DFT results

Q: What does PBEsol at r2SCAN's lattice give for a nearest-neighbor Mg_Hf–C_O pair in ferroelectric orthorhombic HfO2 (charge -1, at a 3-fold site of O, C1 symmetry, local vibrational mode: the only one, mainly a stretch of O-C) (remark: its lab check passed, but had no case like this)?
A: The wave number within the harmonic approximation is 1001 cm-1.

Q: What does PBEsol ΔSCF on r2SCAN geometries give for B on Ga's site next to Cd on Ga's site in wurtzite GaN [P63mc] (charge -1, atom: Cd with 4 N at 2.19 to 2.21 Å, part of the defect) (remark: such values missed their lab check, which had only other elements)?
A: The Cd 3d XPS chemical shift vs. Cd on the Ga site (q = -1) is 0.08 eV.

Q: What does rev-vdW-DF2 with HSE06 band edges give for Ar_i in zinc-blende ZnSe [F-43m] (with the pure elements as reservoirs) (remark: a lower state may be missing; not checked against measurements)?
A: The midgap formation energy is 3.69 eV and the stable charge state q at midgap EF is 0.00 e.

Task: estimate the r2SCAN result for an As dangling bond (backed by two Ga) with added SH near the interface of Al2O3 on As-terminated GaAs(001) (0.7 Å into the GaAs from interface 1, the upper As-terminated (001) face of GaAs against Al2O3) (remark: one site in one model; the site was built around H, so may be tight; a lower structure may be missing; the passivant doesn't stay bonded at the defect; the defect moves or rebonds away from this site; not checked against measurements).
Answer: BE relative to a free SH radical (positive = bound), charge state 0 initial and final 2.61 eV, Eb(SH) relative to the isolated SH radical, Eb > 0 if bound, EF = EV of GaAs 1.88 eV, binding energy (positive if bound) relative to a free SH radical, Fermi level at mid-gap of GaAs 2.30 eV and SH dissociation energy to the free SH radical, Fermi level at the conduction-band edge of GaAs 2.22 eV

Task: estimate the PBEsol on HSE06 geometries result for Si on Zr's site next to Ta on Zr's site in monoclinic ZrO2 [P21/c] (charge 0, spin 1/2, about C1 symmetry, nucleus: O with 1 Si at 1.69 Å and 2 Zr at 2.13 to 2.18 Å, 1.69 Å from the atom with the most spin) (remark: this charge is never the stable one).
Answer: ¹⁷O isotropic hyperfine coupling constant -32.2 MHz, anisotropic part b of the ¹⁷O hyperfine interaction (A∥ = a_iso + 2b) -7.94 MHz, ¹⁷O nuclear quadrupole coupling e²Qq/h 2.12 MHz and atomic spin population (Voronoi partitioning) 0.050 electrons

Task: estimate the HSE06 result for an O vacancy in amorphous In-Ta oxide (In:Ta = 5:1) (mean over 4 sites with 2 In + 1 Ta around the O site) (remark: a learned potential made the glass; not checked against measurements; the RPA puts such levels lower in energy; single trapped electrons weren't searched, and may be lower in hybrids; some of its traps are shallow in r2SCAN, and may ionise in a larger cell; at some sites another trap is over 1 eV lower).
Answer: Ec − ε(2+/0) -0.81 eV and +2/0 defect level depth below the conduction band edge (positive = below EC), after any hop to a lower-energy site in each charge state -0.85 eV

Q: What does LAK with a full core hole on r2SCAN geometries give for an O atom (neighbours Ga at 1.79 Å (which has 4 O), Ga at 1.88 Å (5 O), Ga at 1.92 Å (6 O)) in Ga2O3 (amorphous) (defect-free, quenched sample 5, 1 eV broadening, energy scale calibrated to ZnO's measured peak) (remark: not checked against measurements; a learned potential made the glass)?
A: The O K-edge absorption cross section at the 1st of 3 peaks is 1.32 Mb, the oxygen K-edge photoabsorption cross section at peak 2 of 3 is 0.85 Mb and the O K-edge absorption cross section at the 3rd of 3 peaks is 0.76 Mb.

Q: What does r2SCAN give for ordered S-for-W substitution (1 per 16 W sites) in W [Im-3m] (neutral W15S cell of symmetry P4mm, in tension along [100], other stresses relaxed) (remark: the cell distorts with no load, and only one orientation of that was followed)?
A: The bond length d of the most stretched W–W pair at a tensile strain of 10% is 3.543 Å, the bond length d of the most stretched W–W pair at a tensile strain of 11.2% is 3.619 Å, the bond length d of the most stretched W–W pair at a tensile strain of 12.5% is 3.701 Å, the bond length d of the most stretched W–W pair at a tensile strain of 15% is 3.856 Å, the bond length d of the most stretched W–W pair at a tensile strain of 17.5% is 3.978 Å and the bond length d of the most stretched W–W pair at a tensile strain of 20% is 4.067 Å.

Q: What does PBEsol ΔSCF on r2SCAN+rVV10 geometries give for a C atom (in C5HF6O2; bonded to H and 2 C) of reacted hexafluoroacetylacetone (enol) (split into C5HF6O2 (on Y) and H (on O)) on hydroxylated bixbyite Y2O3(111), with 3.1 bridging OH per nm² (coverage 0.52 per nm²) (remark: its lab check passed, but had no case like this; other products may be lower; less sure, as electrons probably drifted into a level that the hole pulls down)?
A: The C 1s BE (vs. E_vac of the adsorbate-free surface, one-point calibration to experiment) is 289.31 eV.

Q: What does r2SCAN with HSE06 band edges give for Ar_i in ordered Sc0.125Al0.875N [Cm] (an ordered alloy, with the pure elements as reservoirs) (remark: a lower state may be missing; not converged with the cell's size; not checked against measurements)?
A: The midgap formation energy is 9.00 eV and the stable charge state q at midgap EF is 0.00 e.

Task: estimate the harmonic transition-state theory on r2SCAN+rVV10//rev-vdW-DF2 result for the reaction IrCp(CO)2* → Ir(CO)2* + (Cp)* on Ir(211) precovered with 7.7 O per nm² (1.82 nm² cell) (remark: the same calculation in rev-vdW-DF2 missed its lab check on clean surfaces' barriers; an adsorbed state may be short-lived; the barrier may be too high, as the path starts above the reactants' lowest state; no saddle was found on the path; may be too fast, as any rise to the separated fragments isn't counted).
Answer: 200 °C forward rate constant, log10(k/s⁻¹) 10.5, 300 °C forward rate constant, log10(k/s⁻¹) 11.1 and 400 °C forward rate constant, log10(k/s⁻¹) 11.6

Task: estimate the PBEsol on HSE06 geometries result for a nearest-neighbor K_i–B_Si pair in quartz (SiO2) [P3221] (charge +1, spin 1/2, about C1 symmetry, nucleus: Si with 4 O at 1.60 to 1.62 Å, 3.78 Å from the atom with the most spin).
Answer: atomic spin population (Voronoi partitioning) 0.001 electrons

Q: What does PBEsol give for a nearest-neighbor F_i–Al_Ge pair in alpha-Ge (at the measured lattice, charge 0, C1 but nearly Cs symmetry, local vibrational mode: the 3rd highest of 4, an asymmetric Ge-Al-Ge stretch) (remark: the cell may be too small)?
A: The harmonic frequency calculated in the 64-atom host supercell with one k-point is 385 cm-1.

Task: estimate the rev-vdW-DF2 result for outward diffusion of H at the Ru(10-10) surface (the most weakly bound atom of an adsorbed layer of 14.4 H atoms/nm² (10 per cell), with the others left on the surface, from its most stable site 2.15 to 4.3 Å deep to that up to 2.15 Å deep) (remark: not checked against measurements).
Answer: zero-point-exclusive overall barrier height 0.78 eV, barrier zero-point correction ΔZPE 0.05 eV and pre-exponential factor at 300 °C 8.9e+12 s⁻¹

Task: estimate the RPBE on rescaled r2SCAN geometries result for S_i in Al3 Ti1 [I4/mmm] (under 1 bar of S2, if no compound forms) (remark: not checked against measurements).
Answer: base-10 logarithm of the solid solubility of sulfur at 100 °C in atoms per matrix atom -26.5, base-10 logarithm of the solid solubility of sulfur at 400 °C in atoms per matrix atom -17.1 and base-10 logarithm of the solid solubility of sulfur at 800 °C in atoms per matrix atom -12.7

Task: estimate the r2SCAN result for a nearest-neighbor N_i–Bi_Si pair in diamond cubic Si [Fd-3m] (in its lowest form at each charge).
Answer: relaxation volume in charge state +2 with the Fermi level at the valence band maximum 23.0 Å³, relaxation volume (charge state +2, electron reservoir at the CBM) 17.3 Å³, biaxial strain coefficient of the defect formation energy ((001) plane, tensile positive), lowest value over all orientations, charge state +2, Fermi energy at the valence-band edge -256 meV/%, maximum dE_f/dε over defect orientations for biaxial tensile strain in the (001) plane, q = +2, EF at the VBM -15 meV/%, strain sensitivity of the defect formation energy under [110] uniaxial tensile stress, signed minimum over orientations (q = +2, Fermi level at VBM) -145 meV/% and upper limit over orientations of the formation energy vs. tensile strain slope, uniaxial stress along [110], charge +2, Fermi energy at the valence band edge 62 meV/%

Task: estimate the B2GP-PLYP-D3(BJ)//ωB97X-D3(BJ) result for the gas-phase dissociative electron attachment e⁻ + SnMe3(NiPr2) → SnMe3 + NiPr2⁻ (remark: not checked against measurements).
Answer: thermochemical reaction threshold ΔE(0 K) 1.99 eV

Q: What does r2SCAN with HSE06 band edges give for Te_C in B4 C1 [Cm] (on the 2a site with 6 B neighbours at a mean 1.74 Å)?
A: The zero-phonon line for hole capture in charge state 0 is 2.16 eV, the dFC (hole capture, initial charge state 0) is 0.65 eV, the mean phonon energy Eph for capture of a hole by the 0 charge state is 69 meV, the crossing-point barrier for nonradiative multiphonon hole capture by the center in charge state 0 is 0.87 eV and the full width at half maximum of the emission band at 300 K for hole capture at charge 0 is 0.54 eV.

Task: estimate the rev-vdW-DF2 on r2SCAN+rVV10 geometries result for the reaction Si-C + H2S → Si-SH + H-C of one molecule with one Si-C bond in organosilicate glass (SiCOH) with CH2 as a quarter of its bridges (modelled as Si32C16O48H32) (at one 1.85 Å bond picked for a low transition state, with the attacked Si bonded to 2 O and 2 C, and the leaving C to 2 H and 2 Si at angles of 106°, 111° and 114° to the bond) (remark: barely checked against measurements; the glass is a bond-switching model; probably about 0.2 eV too low, to judge by coupled cluster on molecules).
Answer: reaction barrier measured from the free molecule and the empty glass 1.74 eV and barrier height from the molecule's lowest-energy configuration adjacent to the bond 2.31 eV

Task: estimate the ωB97M-V/SMD//B3LYP-D4 result for the CH3C(O)OOH + SiH2(NH2)2 reaction yielding CH3COOH + SiH(OH)(NH2)2 in water (undissociated molecules at 1 mol/L in pure water, no explicit solvent) (remark: checked against only a few measurements).
Answer: reaction free energy at 25 °C -449.7 kJ/mol and reaction electronic energy -459.2 kJ/mol

Q: What does HSE06 give for interstitial oxygen near the interface between amorphous Al2O3 and bixbyite In2O3(001) (2.7 Å into the amorphous Al2O3 from interface 2, bonded to 1 Al + 1 In + 1 O at charge +2, bonded to 2 Al + 2 In at charge -2) (remark: one site in one model; its depth differs with its charge)?
A: The total spin magnetic moment (q = +1) is 1 Bohr magnetons, the shortest bond length of the O atom, to O, charge state +1 is 1.451 Å, the atomic charge of O in the intrinsic atomic orbital basis, charge state +1 is -0.44 e and the largest atomic Hirshfeld spin population, on O, charge state +1 is 0.75 Bohr magnetons.

Q: What does r2SCAN give for an N vacancy near the interface of SiO2 on Si3N4 (model 2) (4.9 Å into the amorphous Si3N4 from interface 2, at a site bonded to 3 Si) (remark: one site in one model; the glass itself may hold the carrier; its rebonding leaves an atom further out short of a bond; the same calculation in HSE06 missed its lab check)?
A: The E(+3/+1) − EV, with EV of amorphous Si3N4 is 0.73 eV.

Task: estimate the PBEsol on r2SCAN geometries result for an added germanium atom in amorphous SiO2 with OH/Si = 1/6 (mean over cells' lowest sites) (remark: not checked against measurements; the glass is a bond-switching model).
Answer: ε(2+/0) − Ev 2.10 eV

Q: What does DD-PBE0 on HSE06 geometries give for Sn_Al in 2H-AlN (charge 0, spin 1/2, about Cs symmetry, nucleus: N with 4 Al at 1.89 to 1.90 Å, 3.49 Å from the atom with the most spin) (remark: this charge is never the stable one)?
A: The a_iso(¹⁴N) is 7.11 MHz, the axial part b of the ¹⁴N hyperfine interaction (A∥ = a_iso + 2b) is 0.51 MHz, the ¹⁴N quadrupole coupling constant e²qQ/h is -0.08 MHz and the atomic spin population (Voronoi partitioning) is 0.015 electrons.

Q: What does HSE06 give for scandium substituting for hafnium near the interface of amorphous HfO2 on amorphous InGaZn4O7 (0.7 Å into the amorphous HfO2 from interface 1, at a site bonded to 5 O, Fermi level at the VBM of amorphous InGaZn4O7, against hcp Sc and hcp Hf) (remark: one site in one model; a hybrid's energy for a metal is a doubtful reference; not checked against measurements)?
A: The E_f (q = +1) is 0.26 eV, the E_f (q = 0) is 1.88 eV and the E_f (q = -1) is 3.31 eV.

Task: estimate the HSE06 on r2SCAN geometries result for an O atom (bonded to 2 In and 1 Zn; 3.41 Å from the defect) at interstitial H (charge +1; as a hydroxyl; nearest metals In at 2.6 Å, Ga at 2.7 Å, In at 2.7 Å, In at 3.3 Å and In at 3.4 Å) in amorphous InGaZnO_x (In/Ga/Zn molar ratio 10/1/1) (remark: such values missed their lab check; a learned potential made the glass; includes a lasting rearrangement of the glass).
Answer: C_Q(¹⁷O) 5.20 MHz

Q: What does r2SCAN give for O2 Ti1 [P42/mnm] (rutile-type structure, in tension along [001], other stresses relaxed) (remark: past the first instability in r2SCAN)?
A: The transverse strain along [100] at 15% tensile strain is -4.6 %, the transverse strain along [100] at 17.5% tensile strain is -5.1 %, the transverse strain along [100] at 20% tensile strain is -5.6 %, the transverse strain along [100] at 22.5% tensile strain is -6.1 %, the transverse strain along [100] at 25% tensile strain is -6.5 % and the transverse strain along [100] at 27.5% tensile strain is -6.9 %.

Task: estimate the HSE06 result for Cu on Zn's site next to N on O's site in wurtzite ZnO [P63mc] (charge -1, spin 1/2, about C3v symmetry, nucleus: Zn with 1 N at 1.92 Å and 3 O at 2.01 to 2.03 Å, 3.09 Å from the atom with the most spin, mean of 3 alike).
Answer: ⁶⁷Zn electric quadrupole coupling e²qQ/h -24.6 MHz, asymmetry parameter of the electric-field-gradient (EFG) tensor 0.26, atomic spin population (Voronoi partitioning) 0.007 electrons, PAW-sphere s spin population of the atom -0.001 electrons and atomic d spin population ρd (PAW sphere) 0.005 electrons

Task: estimate the TASK result for a C vacancy with added 2 H near the interface of nitrided SiO2 on the polar faces of 4H-SiC (3.8 Å into the 4H-SiC from interface 1, the Si face, (0001), of 4H-SiC against nitrided SiO2) (remark: one site in one model; the same calculation in HSE06 missed its lab check).
Answer: Et − Ev (+2/+1), 4H-SiC 1.24 eV, Et − Ev (+1/0), 4H-SiC 1.33 eV and Et − Ev (0/-2), 4H-SiC 2.73 eV

Task: estimate the r2SCAN result for the P21/c monoclinic phase of HfO2 with Al dopants on 3.12% of cation sites and P co-dopants on 3.12% (stress-free, one quasi-random Hf30AlPO64 cell) (remark: not checked against measurements).
Answer: smallest of the three pseudocubic lattice parameters 5.117 Å, intermediate pseudocubic lattice constant 5.124 Å and longest edge of the pseudocubic cell 5.328 Å

Q: What does PBEsol (partly with r2SCAN force constants) + T-matrix and Boltzmann transport give for Cr_i in 3C-SiC [F-43m] (charge +1, 5 unpaired electrons, no free-carrier scattering, 1e20 defects/cm³) (remark: the same calculation in r2SCAN missed its lab check on dopants that give free carriers; the defect's scattering is probably a little low; leaves out scattering by the defect's spin or reorientation; may not be converged in the phonon mesh)?
A: The kL (T = 300 K, boundary scattering length 20 nm) is 26.6 W m-1 K-1, the kL (T = 300 K, boundary scattering length 100 nm) is 54.7 W m-1 K-1 and the kL (T = 300 K, boundary scattering length 1000 nm) is 97.1 W m-1 K-1.

Task: estimate the PBEsol on r2SCAN geometries result for Mg migration by the vacancy mechanism in TiSi2 [Cmcm] (on Si's site, paired with a vacancy of Si, axes a < c < b) (remark: not checked against measurements; activation energies built on it missed their lab check).
Answer: energy barrier for migration parallel to [100] 0.65 eV, upper-bound migration barrier for diffusion in the (010) plane 0.69 eV, upper bound on the barrier to 3D long-range migration, Em 2.04 eV and maximum saddle-point energy of the dopant-moving jumps, with the lowest dopant–vacancy pair as zero 0.05 eV